At the r2SCAN on r2SCAN+rVV10 geometries level, an unsupported 6-cation-layer ZrO2 (001) slab cleaved from the monoclinic P21/c phase (2×1 cell, bare, 1 Mg_Zr + 1 V_O per 54 Å² cell, dopants in the second cation layer) (remark: the same calculation in r2SCAN+rVV10 missed its lab check; the doped film is only metastable with the dopants in the middle) shows a dopant segregation energy referenced to the mid-film site, negative when segregation is favored of -0.544 eV per Mg.